Computed values

GGA-PBEsol run on monoclinic Sc₇TiMo₂Al₆ [C2, monoclinic] finished: Sc–neighbour distance averaged over the 14 closest atoms = 3.069 angstrom, Ti–neighbour distance averaged over the 14 closest atoms = 3.006 angstrom